- HgPt2O4 [I41/a], no spin: r2SCAN+D4 E_f -0.54 eV atom⁻¹
- Mn1 O6 V3 [No. 1], start: HSE06: G0W0 from HSE06 HSE06+G0W0 band gap 1.81 eV, G0W0/HSE06 lowest spin-allowed direct bandgap 1.89 eV, CBM spin splitting ΔE_CBM (G₀W₀/HSE06) 0.44 eV, exchange splitting of the valence band maximum from G0W0 on top of HSE06 0.98 eV
- Ag1 Ba1 Bi1 [No. 194]: r2SCAN+rVV10 bulk modulus 41 GPa
- alpha-CuInSe2: r2SCAN E_f -0.56 eV atom⁻¹; vs experiment: formation enthalpy = -200 kJ/mol
- O4 Ti1 V1 [No. 26]: r2SCAN+U largest local moment 0.72 μB, magnetization 0.00 T, energy by which FM order is favored over the best competing order -4 meV per magnetic atom
- B2 Hf1 Ni3 O8 [No. 14]: r2SCAN+U E_f -2.24 eV atom⁻¹
- Mn6 O9 Y2 [No. 12]: r2SCAN+U atomic volume 12.7 Å³ per atom
- chalcopyrite LiInTe2 [I-42d]: PBE calculated density 4.59 g cm⁻³, energy above the lowest-energy combination of other phases -47 meV per atom, E_coh per atom 2.82 eV atom⁻¹; vs experiment: density = 4.87 g/cm³ (tetragonal)